Simulation summary

C4Cl3CoO4Si in R3 (at a pressure of 3 GPa) was studied in rVV10, where its atomic volume equals 16.1 A^3/atom.

Within LDA, HfFe4Al8 in I4/mmm is found to have a magnetization M of 0.32 μB per atom.

Within r2SCAN, NbIr2 in C2/m is found to have a ΘD (elastic) of 345.9 K.

Sr3CaAu6Ag2 in F222 was studied in PBEsol, where its atomic volume equals 24.1 A^3/atom.

Ru5Pt4Mn in P4/mmm was studied in PBEsol (remark: not the ground state; doubtful), where its N(E) within ~0.2 eV of EF equals 1.307 states/eV per atom, its G_VRH equals 170.0 GPa, its Hill-averaged Young's modulus equals 432.9 GPa, its C11 equals 560.8 GPa, its C12 equals 168.3 GPa and its C13 equals 235.2 GPa.

Within r2SCAN+SOC, SnTiH6 in Fm-3m is found to have a magnetization M of 0.25 μB per atom.

Within LDA, Mg3PtAg2 in P4/mmm is found to have a N(E) within ~0.2 eV of EF of 0.320 states/eV per atom.

Within HSE06, YGeTaO6 in P312 ((0001) plane strained biaxially by -3%) is found to have a theoretical electronic band gap of 5.54 eV.

Within PBEsol, Cu6AlGe in P4/mmm is found to have a K0 of 151 GPa.

Co2NiSi2 in P3m1 (on the lattice of Pd2NiSi2) was studied in PBEsol, where its mean nearest-neighbour distance equals 2.412 Å and its mean distance d_avg of the 8 nearest atoms from the Co site equals 2.508 Å.

Sc2InSe in R-3m (uniaxially strained by -3% along [11-20]) was studied in r2SCAN, where its cell parameter a equals 3.684 Å, its c-axis lattice parameter equals 23.12 Å, its volumetric mass density equals 5.302 g/cm3, its mean nearest-neighbour distance equals 2.769 Å, its minimum distance from In to its nearest neighbors equals 3.032 Å and its longest In–neighbour distance in the first coordination sphere equals 3.038 Å.

Within PBEsol, Cu2SiSe3 in Cc is found to have a hole eff. mass (directional harmonic avg.) of 0.162 m0 and a median energy of optical transitions of 3.113 eV.

Within PBEsol, Pd5Ag2S in I4mm is found to have a C33 of 260.0 GPa, a C44 of 37.30 GPa and a Poisson's ratio from the Hill-averaged bulk and shear moduli of 0.380.

Ge2CdBr6 in P-31m was studied in LDA (remark: without LO-TO splitting), where its maximum zone-center phonon frequency (no LO-TO splitting) equals 205 cm^-1.

Ti6In2O in P-3m1 (initial space group C2/m) was studied in PBEsol+DMFT, where its largest paramagnetic-state d-shell local moment at long times equals 0.289 μB, its max. instantaneous d moment equals 1.669 μB and its quasiparticle mass enhancement factor m*/mb equals 1.375.

Mn3CoFe6Ni6 in I4mm (+3% uniaxial strain along [001], other dimensions held) was studied in HSE06, where its N(E) within ~0.4 eV of EF equals 0.281 states/eV per atom, its degree of spin polarisation around EF equals -34.29 % and its highest spin magnetic moment among all atomic sites equals 3.828 μB.